Calculated properties

Formula; Case; Theory; Remark; Result
gaseous SnCl3I; name: trichloroiodotin; G0W0@ωB97X-D3(BJ)//ωB97X-D3(BJ); not checked against measurements; "IE of occupied level 8, numbered from the top with degenerate levels merged 22.2 eV; IE of occupied level 9, numbered from the top with degenerate levels merged 25.3 eV; IE of occupied level 10, numbered from the top with degenerate levels merged 26.0 eV"
gaseous GaCl3(AsH3); name: (arsine)trichlorogallium; G0W0@ωB97X-D3(BJ)//ωB97X-D3(BJ); not checked against measurements; "IE of occupied level 8, numbered from the top with degenerate levels merged 24.2 eV; IE of occupied level 9, numbered from the top with degenerate levels merged 25.0 eV; IE of occupied level 10, numbered from the top with degenerate levels merged 27.3 eV; IE of occupied level 11, numbered from the top with degenerate levels merged 27.4 eV"
gaseous InCl2(OCH2CF3); name: dichloro(2,2,2-trifluoroethoxo)indium; G0W0@ωB97X-D3(BJ)//ωB97X-D3(BJ); not checked against measurements; "IE of occupied level 8, numbered from the top with degenerate levels merged 15.3 eV; IE of occupied level 9, numbered from the top with degenerate levels merged 16.0 eV; IE of occupied level 10, numbered from the top with degenerate levels merged 16.0 eV; IE of occupied level 11, numbered from the top with degenerate levels merged 16.1 eV; IE of occupied level 12, numbered from the top with degenerate levels merged 16.7 eV; IE of occupied level 13, numbered from the top with degenerate levels merged 17.1 eV"
gaseous CdCl2; name: cadmium dichloride; G0W0@ωB97X-D3(BJ)//ωB97X-D3(BJ); not checked against measurements; IE of occupied level 8, numbered from the top with degenerate levels merged 25.1 eV